| Crystal | Space group | Case | Theory | Remark | Result |
|---|---|---|---|---|---|
| CsRbPtC2(11-20) surface | P3m1, no. 156 | film thickness 11.0 Å | HSE12 | - | theoretical band gap Eg 1.54 eV |
| Zr2CoGa | P21/m | (010) surface, 3.7 Å film | r²SCAN | - | mean NN distance 2.413 Å; height difference between the highest and lowest nuclei in the film 2.391 Å; minimum interatomic distance 2.352 Å |
| PdAg3 | Pmmn, no. 59 | - | GGA-PBEsol | - | density of states within about 0.4 eV of the Fermi energy 0.278 states/eV per atom |
| magnesium gallium selenide | P-42m, no. 111 | - | GGA-PBEsol | - | Hill-averaged shear modulus GH 19.61 GPa; Young's modulus E in the Hill approximation 50.66 GPa; C11 62.75 GPa; C12 45.18 GPa; C13 26.82 GPa; C33 50.68 GPa |
| IrCo4Al5(110) surface | P4/mmm, no. 123 | film thickness 6.1 Å | GGA-PBEsol | - | vacuum work function 4.95 eV |
| Sc2Ni | Fd-3m, no. 227 | iron-on-nickel substitution, 1 of 8 replaced | HSE | doubtful: it includes the strain energy of another functional's geometry | energy of substitution 2.56 eV |
| Sc2S2BrI | Pmm2, no. 25 | - | B1WC | - | theoretical largest energy gap near the Fermi level 2.699 eV; theoretical ε(lowest unoccupied) − ε(highest occupied) 2.699 eV |
| MoMnAs(110) surface | F-43m, no. 216 | film thickness 7.9 Å | r²SCAN | - | surface energy γ 2.31 J/m2 |
| copper(I) oxide(100) surface | Cmcm, no. 63 | film thickness 11.0 Å | r²SCAN | - | surface energy γ 0.49 J/m2 |
| Ca2HgI4 | R-3m, no. 166 | 2D sheet, 2-layer stack | LDA | - | ionization potential (IP) 6.37 eV |
| V2MoPd | P4/mmm, no. 123 | - | GGA-PBEsol | - | bulk modulus B 219 GPa |
| NaCrSi2O6 | C2/c | neutral Na-on-Cr antisite, 40-atom cell | DD-r2SCANH | - | theoretical ε(lowest unoccupied) − ε(highest occupied) 2.724 eV; net spin magnetization integrated over the cell 7 μ_B; largest atomic spin magnetic moment 2.529 μ_B |
| LaGaSe2 | Pmc21, no. 26 | - | r²SCAN | - | average electron effective mass 0.57 m0 |
| Hg2ZnSeTe2 | Cm | - | r²SCAN | - | a 14.67 Å; b-axis lattice constant 4.446 Å; cell length c 6.299 Å; crystallographic density Dx 7.144 g/cm^3; mean NN distance 2.602 Å; interaxial angle β in the conventional cell 115.1 degrees |
| Ti3In | Fm-3m, no. 225 | - | PBEsol+DMFT | - | maximum PM-phase persistent d-shell moment 0.973 μ_B; largest unscreened (instantaneous) d-shell local moment 1.853 μ_B; quasiparticle mass enhancement factor m*/mb 1.808 |
| Rh2Pt | I4/mmm | (100) surface, 8.1 Å film | r2SCAN+SOC | - | vacuum work function 4.83 eV |